Within HSEsol, gallium(III) phosphide is found to have a high-frequency dielectric constant of 8.99, a lowest zone-centre optical mode frequency of 371 1/cm and a highest zone-centre vibrational frequency including the LO shift of 408 1/cm. When it is measured, the electronic permittivity is 9.08.
Within Boltzmann equation in r²SCAN, with Mg's mass set to 60, pyrite-type MgSe2 (Pa-3) (temperature: 300, mass of: Mg, mass: 60.0) is found to have an average lattice thermal conductivity at room temperature (BTE, r2SCAN) with the atomic mass of one element changed of 4.60 W m-1 K-1, a largest eigenvalue of κ$_{lat}$ (r2SCAN, phonon BTE, T = 300 K, one element's mass altered) of 4.60 W m-1 K-1, a minimum over directions of the lattice thermal conductivity κ$_l$ at room temperature from r2SCAN Boltzmann transport with mass substitution on one element of 4.60 W m-1 K-1, a κ$_L$,max/κ$_L$,min at room temperature (r²SCAN, BTE, mass of one element modified) of 1.00, a direction-averaged κ$_L$ at room temperature without isotope scattering (r2SCAN phonon BTE, modified atomic mass for one element) of 4.75 W m-1 K-1 and a mean phonon Γ/ω at room temperature (r2SCAN BTE, atomic mass of one species altered) of 1.78 %.